Calculated properties

1. Rh(hfac)(CO)2* → Rh(hfac)(CO)* + CO* on Rh(111) + 23.5 B/nm², 1.57 nm² cell, hfac: hexafluoroacetylacetonate: rev-vdW-DF2 (remark: this method missed its lab check on clean surfaces' barriers; the layer has a lower arrangement that the search missed; the barrier may be too high, as the path starts above the reactants' lowest state; the surface itself rearranges; the search may have missed a lower arrangement of the layer) ETS − E(gas-phase reactant) -2.87 eV, transition-state energy relative to that on the clean surface, both referenced to the gas phase 0.11 eV
2. elementary step Ru(acac)3* → Ru(acac)2* + acac* on Ru(10-15) with 5.9 CO nm⁻² preadsorbed, 1.69 nm² cell, acac: acetylacetonate: RPBE//rev-vdW-DF2 (remark: any barrier to entering the layer is left out) ETS − E(gas-phase reactant) 2.60 eV
3. Mo(PF3)6* dissociation into Mo(PF3)5* and PF3* on I-precovered Mo(110) (3.4 I/nm²), 1.75 nm² surface supercell: RPBE//rev-vdW-DF2 (remark: the barrier may be too high, as the path starts above the reactants' lowest state; only an estimate, as no saddle converged) ETS − E(gas-phase reactant) 2.05 eV
4. reaction chd* → cyclo[CH2CHCHCHCHCH]* + H* on Ir(111) precovered with 2.5 Me-amd per nm², 1.61 nm² cell, Me-amd: N,N'-dimethylacetamidinate, chd: 1,3-cyclohexadiene: rev-vdW-DF2 (remark: this method missed its lab check on clean surfaces' barriers; any barrier to entering the layer is left out) ETS − E(gas-phase reactant) -0.90 eV